Simulation summary

Task: estimate the r²SCAN result for Y at the (10-11)[1-210] symmetric tilt grain boundary in hcp Ru (one solute atom per 0.66 nm²) (remark: not checked against measurements).
Answer: surface segregation energy from a substitutional site in bulk Ru, solute left at its as-cleaved site (negative if bound) -3.16 eV